CoAu3In4 (No. 164) / PET-OMat-S (machine-learned potential) / B_0: 78 GPa
PuIn3 (No. 221) / r2SCAN meta-GGA (remark: not the ground state; doubtful) / B_0: 54 GPa
NaBaCdSb (No. 216) / HSE06 hybrid DFT / B_0: 25 GPa
NiO2 (P63mc) / rVV10 / B_0: 80 GPa